{"formula": "wurtzite GaN", "sg": "P63mc", "case": "interstitial N, charge 0, spin 1/2, about Cs symmetry, nucleus: N with 1 N at 1.34 Å and 2 Ga at 1.88 to 1.90 Å, part of the defect and with the most spin", "xc": "DFT-HSE06", "¹⁴N principal hyperfine coupling constant (smallest in magnitude) [MHz]": -5.37, "principal component of A(¹⁴N) with the second-largest magnitude [MHz]": -6.76, "largest-magnitude principal value of the ¹⁴N hyperfine tensor [MHz]": 90.7, "core-polarization contribution to the ¹⁴N isotropic hyperfine coupling constant [MHz]": -32.3}
{"formula": "β-N4Si3", "case": "Va_Si defect, charge -3, spin 1/2, about Cs symmetry, nucleus: N with 2 Si at 1.65 to 1.66 Å, with the most spin", "xc": "DFT-HSE06", "¹⁴N principal hyperfine coupling constant (smallest in magnitude) [MHz]": -8.38, "principal component of A(¹⁴N) with the second-largest magnitude [MHz]": -9.74, "largest-magnitude principal value of the ¹⁴N hyperfine tensor [MHz]": 99.3, "core-polarization contribution to the ¹⁴N isotropic hyperfine coupling constant [MHz]": -36.0}